Calculations on a film, in (11$\bar{2}$0) orientation, of BiTlTe$_{2}$ (t ≈ 11 Å, outermost Bi atoms replaced with Lu) with PW91 yield an electron affinity of 4.01 eV.
Measurements on MnS2 (pyrite, Pa-3) find an ordered moment of 5 μB (for Mn). With DFT (PBEsol), we obtain for MnS2 in Pa-3 a density of states within about 0.4 eV of the Fermi level of 0.636 states/eV per atom, a spin polarisation near the Fermi level of -94.63 % and a largest spin moment on one atom of 1.097 μB.